Simulation summary

HSE06 run on A15 SnTa₃, Ru_Sn center, 1-in-8 replacement finished: density of states within about 0.4 eV of the Fermi energy = 0.738 states/eV per atom
SCAN run on GaNiCo₂ (No. 123) (remark: doubtful: it includes the strain energy of another functional's geometry) finished: Co₃Ga–Ni₃Ga mixing energy (Pm3̄m endmembers as reference) = -18.47 meV/atom
r2SCAN run on VSnO2 (R-3m), (11-20) surface, 4.6 Å film finished: nearest-neighbor distance averaged over all atoms = 2.002 Å, slab thickness d between the centres of the outermost atoms = 3.473 Å, shortest interatomic distance = 1.854 Å
PBEsol run on InPt₂Ba₅ (No. 69), Cd_In center, 1-in-4 replacement finished: a = 11.98 Å, length of lattice vector b = 12.01 Å, unit-cell edge length c = 15.75 Å, doped-site bond distance d_avg, averaged over the 10 nearest neighbours = 3.726 Å, ΔV_atom/V_atom = 0.026 %
PBEsol run on ZnPt₂Ti₃ (No. 51), Hf_Ti center (next to 4 Pt, 4 Ti and 4 Zn), 1-in-12 replacement (remark: doubtful) finished: net spin magnetic moment per cell = 0.000 μ_B, maximum local spin moment = 0.000 μ_B, spin polarization near the Fermi level = -2.21 %
SCAN+rVV10 run on Zn3AsPO8 (P1) (remark: doubtful: it includes the strain energy of another functional's geometry) finished: Zn₃P₂O₈–Zn₃As₂O₈ mixing energy (P1̄ endmembers as reference) = -0.840 meV/atom
HSE06 run on CoPrGe (No. 129) finished: magnetic moment per atom = 0.8 μB/atom
r2SCAN+D4 run on ordered BeHgS₀.₅Te₁.₅ (No. 25), V_S× center, supercell size: 32 atoms, reference: pure elements (remark: doubtful: it includes the strain energy of another functional's geometry) finished: formation energy E_f = 1.7 eV
r2SCAN+SOC run on (100) Ga₂PdIrLa surface (No. 129), film 6.4 angstroms in thickness finished: surface energy γ = 1.2 J m⁻²
PBEsol run on (110) InTi surface (No. 51), film 10.2 angstroms in thickness finished: electron work function = 4.0 eV
r2SCAN+SOC run on PdRh₃Sr₂Ge₄ (No. 115), V_Ge× center (site 1 of 3), 30-atom supercell finished: density of states within about 0.4 eV of the Fermi energy = 0.588 states/eV per atom
mBEEF run on AlCuLaSi₂ (No. 119) finished: density of states within about 0.2 eV of the Fermi energy = 0.411 states/eV per atom
PET-OMat-S (machine-learned potential) run on BiFeTi₃Sc₃Sb (No. 174) finished: volume per atom = 20 Å^3/atom
MACE-MPA-0 (machine-learned potential) run on (110) InPd₂Zr₃ surface (No. 123), film 6.6 angstroms in thickness finished: surface energy γ = 1.3 J m⁻²
PBEsol run on TaNb3Co2Si4 (C2) (remark: doubtful: it relaxed to a cell whose proportions differ from the given one's by over 8%) finished: bulk elastic modulus = 226 GPa
MACE-MPA-0 (machine-learned potential) run on α-cristobalite GeO₂ (No. 92), Pd_Ge center, 1-in-8 replacement finished: substitution energy = 6.6 eV
r2SCAN+rVV10 run on Ir3Rh (I4/mmm), (100) surface, 5.7 Å film finished: electron work function = 5.4 eV
r2SCAN+rVV10 run on monoclinic ZrO₂, Pt_Zr center, 1-in-8 replacement (remark: doubtful: it includes the strain energy of another functional's geometry) finished: substitution energy = 10.5 eV
r2SCAN run on MnCu2Al Heusler alloy (Fm-3m), (110) surface, 4.1 Å film finished: surface energy γ = 1.5 J m⁻²
HSE06 run on (112̄0) ordered Mg₀.₂₅Cd₀.₂₅Zn₀.₅Te surface (No. 160), film 8.8 angstroms in thickness finished: nearest-neighbor distance averaged over all atoms = 2.661 Å, slab thickness d between the centres of the outermost atoms = 7.484 Å, shortest interatomic distance = 2.598 Å
r2SCAN run on AgNaC₂ (No. 123) finished: CBM effective mass = 0.36 m0
r2SCAN run on HgCd₂S₃ (No. 186), Hᵢ× center, supercell size: 36 atoms, reference: pure elements finished: formation energy E_f = 1.3 eV
HSE06 run on CdHg2ZnTe4 (P-42m), neutral Hg-on-Cd antisite, 32-atom cell finished: computed maximum bandgap in the neighbourhood of the Fermi energy = 0.776 eV, computed ε(lowest unoccupied) − ε(highest occupied) = 0.776 eV
PBEsol+DMFT run on LiNi2P2 (I4/mmm), Cd substituting for Li, 1 in 5 finished: max. long-lived d moment (PM state) = 0.058 μ_B, largest instantaneous d-electron local moment = 0.987 μ_B
SCAN run on Hf3Zr3CN5 (Pmm2) finished: density of states within about 0.4 eV of the Fermi energy = 0.262 states/eV per atom
r2SCAN run on (100) VWO₄ surface (No. 31), film 7.0 angstroms in thickness finished: magnetic moment per atom = 0.4 μB/atom
HSE06 run on Sr₂GeO₄ (No. 14), Ga_Ge center, 1-in-4 replacement finished: a = 5.860 Å, length of lattice vector b = 7.260 Å, unit-cell edge length c = 11.19 Å, doped-site bond distance d_avg, averaged over the 4 nearest neighbours = 1.847 Å, ΔV_atom/V_atom = 1.093 %
rev-vdW-DF2 run on SrPt3P (C2/m), Ba substituting for Sr, 1 in 6 finished: substitution energy = 0.4 eV
HSE06 run on (010) Pb₂MgSSe₂ surface (No. 44), film 11.8 angstroms in thickness finished: computed energy band gap = 1.4 eV
r2SCAN run on Ga₃BP₄ (No. 38), In_B center, 1-in-4 replacement finished: a = 3.750 Å, length of lattice vector b = 7.513 Å, unit-cell edge length c = 10.65 Å, doped-site bond distance d_avg, averaged over the 4 nearest neighbours = 2.534 Å, ΔV_atom/V_atom = 4.253 %
PET-OMat-S (machine-learned potential) run on ZnBeS₂ (No. 31) finished: bulk elastic modulus = 78 GPa
HSE06 run on D024 ZrPt3 (P63/mmc), (0001) surface, 6.9 Å film finished: density of states within about 0.2 eV of the Fermi energy = 0.491 states/eV per atom